Computed values

DFT-PBEsol run on Pd2RhSbTe2 (space group #62) finished: energy of formation = -0.40 eV per atom
DFT (LDA) run on Nb2N3 (space group #62) finished: computed band gap = 0.00 eV
DFT-HSE06 run on Ag2SiTe3 (space group #44) finished: net moment = 0.00 μB per atom
DFT-r2SCAN run on Sr5In (space group Cmcm) finished: energy of formation = -0.20 eV per atom
r2SCAN+U+rVV10 run on CaPbBi2Mn4Al2O16 (space group P1) finished: volume = 12.1 Å³ per atom
r2SCAN+rVV10 run on Ag16Cd7MoSi8Te8Se24 (space group #8) finished: density = 5.67 g/cm³, energy above competing phases = 104 meV/atom, cohesive energy = 3.26 eV/atom, states at Fermi level = 0.00 per eV per atom
r2SCAN+rVV10 run on CaPbMgTeO6 (space group #4) finished: bulk modulus = 139 GPa
r2SCAN+rVV10 run on Bi8PdO8Br12 (space group #12) finished: net moment = 0.00 μB per atom